Simulation summary

With HSE06, we obtain for Ni3RhPt2 in P3m1 a formation energy of -0.09 eV per atom.
With r2SCAN-L, we obtain for Sb4S3 in R-3m (remark: doubtful: it includes the strain energy of another functional's geometry) a formation energy of -0.15 eV per atom.